Calculated properties

| Crystal | Space group | System | Functional | Remark | Result |
|---|---|---|---|---|---|
| In2Al3PSb4 | Imm2 | neutral Al vacancy (site 2 of 3), 50-atom cell | HSEsol | doubtful | net spin moment of the cell 1 μB |
| delafossite silver aluminum oxide | R3̄m | Ni_Al, Ni doping level: 25% | TASK | - | net spin moment of the cell 1 μB; largest spin moment on one atom 1.012 μB |
| thortveitite-type scandium disilicate | - | Re_Sc, 1 of 8 replaced | vdW-DF2 | - | net spin moment of the cell 2 μB; largest spin moment on one atom 1.583 μB |
| BaTaRhO₆ | P312 | Cl_O, Cl doping level: 5.56% | DFT (r2SCAN) | - | net spin moment of the cell 5 μB; largest spin moment on one atom 0.968 μB |
| RbMgCl3 | P63/mmc | neutral Mg vacancy, 40-atom cell | DFT (PBEsol) | doubtful: the moment doesn't fit the electron count, so bands are partly filled on this k-mesh | net spin moment of the cell 1.875 μB; largest spin moment on one atom 0.245 μB |
| HfVSi₂O₇ | C2 | Heᵢ⁰, 33-atom host supercell | AK13 | - | net spin moment of the cell 9 μB; largest spin moment on one atom 2.780 μB |
| SnAl₄O₇ | Pmn2₁ | Au_Sn, 1 of 4 replaced | DFT (PBEsol) | - | net spin moment of the cell 1 μB; largest spin moment on one atom 0.351 μB |
| Ca₂YCu₂ | P4/mbm | Mn_Cu, 1 of 12 replaced | DFT (r2SCAN) | doubtful | net spin moment of the cell 3.869 μB |
| Li2MgI4 | Cmmm | Se substituting for I (5-fold site), 1 in 16 | DFT-LDA | - | net spin moment of the cell 1 μB; largest spin moment on one atom 0.625 μB |
| Cu2SiS3 | Cmc21 | Sn substituting for Cu, 1 in 12 | r2SCAN+rVV10 | - | net spin moment of the cell 1 μB; largest spin moment on one atom 0.206 μB |
| Sc₇AlN₈ | P2/m | V_Sc⁰ (site 3 of 5), 32-atom host supercell | hybrid DFT (HSE06) | doubtful | net spin moment of the cell 3 μB |
| indium(III) antimonide | - | Co_In, 1 of 16 replaced | DFT (r2SCAN) | doubtful: the moment doesn't fit the electron count, so bands are partly filled on this k-mesh | net spin moment of the cell 2.889 μB; largest spin moment on one atom 2.144 μB |